Computed values

| crystal | space group | method | remark | result |
|---|---|---|---|---|
| Mn9CoPt2 | #164 | AM05 | not the ground state; doubtful: it includes the strain energy of another functional's geometry | alloy formation enthalpy from the Pm-3m parent compounds Mn3Co and Mn3Pt 5.603 meV per atom |
| Ag2ZnGeTe4 | I-42m | vdW-DF2 | - | density of states within about 0.2 eV of the Fermi energy 0.329 states/eV per atom |
| CsLiCdO2 | #156 | MS-PBEl | - | theoretical band gap Eg 1.56 eV |
| Mg2Cd2TeS3 | #8 | r²SCAN | - | mass density 3.925 g/cm^3; mean nearest-neighbour distance 2.521 angstrom; unit-cell edge length a 14.01 angstrom; b 4.222 angstrom; length of lattice vector c 7.240 angstrom; conventional unit-cell parameter β 100.8 ° |